DFT results

| formula | symmetry | system | functional | remark | workfunction [eV] |
|---|---|---|---|---|---|
| Ti3Pt2NiGe3 | P3m1 | (11-20) surface, 6.2 Å film | LDA | - | 4.26 |
| NiPdFe | #107 | (100) surface plane, 6.5 Å thick | PBEsol | - | 4.43 |
| IrSr₂ | - | thin (110)-oriented layer, ≈8 Å thick, Ir → Pt substitution at the outermost Ir sites | r2SCAN | - | 2.72 |
| NiCo₂TaSi₅ | - | thin (112̄0)-oriented layer, ca. 8 Å thick, in the ordered crystal's own setting, outermost Co sites occupied by Pt | r2SCAN | - | 4.70 |
| Mo₃CsS₃ | #176 | (101̄0) surface plane, 8.0 Å thick | WC | - | 2.57 |
| AlPtSr₂ | #160 | (112̄0) surface plane, 4.3 Å thick | HSE06 | - | 2.58 |
| Ag₂Pt | #164 | (101̄1) surface plane, 11.4 Å thick | BLYP | - | 4.41 |
| RuMoGe | #187 | (112̄0) surface plane, 6.3 Å thick | PBEsol | - | 4.75 |
| FeCu2Al4 | I4/mmm | (101) surface, 3.8 Å film | HSE06 | - | 4.45 |
| SnAuLa | #216 | (110) surface plane, 12.2 Å thick | LDA | - | 3.70 |
| IrB₂ | #59 | (100) surface plane, 7.8 Å thick | HSE06 | - | 5.23 |
| Mo₂W₃Nb₃ | #71 | (010) surface plane, 9.0 Å thick | r2SCAN+D3(BJ)-ATM | - | 4.60 |
| NiIrTiSc | #216 | (110) surface plane, 4.4 Å thick | r2SCAN+rVV10 | - | 3.71 |
| TiAgIn | - | (11-20) film, about 9 Å thick, with Au for the outermost Ag | r2SCAN | - | 4.56 |
| In₂Au₃Pd₂ | - | thin (100)-oriented layer, ca. 9 Å thick, in the ordered crystal's own setting, outermost Pd sites occupied by Sn | r2SCAN | - | 4.36 |
| Sn₄NiPd | #14 | (010) surface plane, 7.0 Å thick | HSE03 | doubtful: the cells may differ in a second way, such as a distortion that only some of them made, so their differences needn't come from the stated change | 4.24 |
| Pt₂TaSi₃ | - | thin (010)-oriented layer, thickness: approx. 9 Å, indexing: ordered cell | WC | - | 4.11 |
| Ga₄CuPt | #123 | (101) surface plane, 6.7 Å thick | PBEsol | doubtful | 4.33 |
| CoMnVSi | #216 | (110) surface plane, 5.9 Å thick | vdW-DF | - | 4.42 |
| Ag3Al | C2/c | (001) surface, 9.4 Å film | HSE06 | - | 4.52 |
| MgYPd4Sn2 | R-3m | (10-10) surface, 5.3 Å film | r2SCAN | - | 3.84 |
| SnV₅ | #65 | (100) surface plane, 8.7 Å thick | LDA | - | 5.14 |
| InCuAg₂Se₄ | #121 | (100) surface plane, 10.7 Å thick | optB88-vdW | - | 5.68 |
| Ba2AgO4 | I4/mmm | (001) surface, 12.9 Å film | HSE06 | - | 3.67 |
| HgTl₂SiTe₄ | #121 | (001) surface plane, 14.0 Å thick | r2SCAN | - | 5.28 |
| RuV₃ | #225 | (110) surface plane, 8.4 Å thick | mBEEF | - | 4.68 |
| MoNi5 | P-62m | (10-10) surface, 7.5 Å film | LDA | - | 4.99 |
| AlZr₄ | #87 | (110) surface plane, 5.0 Å thick | r2SCAN | - | 3.28 |
| Bi₄Sb₂SeTe₈ | - | neutral Se antisite on the Sb site in a sheet, calculated in a cell of 30 atoms | r2SCAN | doubtful | 5.08 |
| AlZn₃ | #123 | (110) surface plane, 9.8 Å thick | r2SCAN+D3(BJ) | doubtful | 4.58 |
| Ru₅Nb₂Ta | #55 | (100) surface plane, 8.1 Å thick | r2SCAN | - | 4.20 |
| Ga₂Pd₂ScLa | - | thin (101̄0)-oriented layer, thickness ≈ 12 Å | PBEsol | - | 4.40 |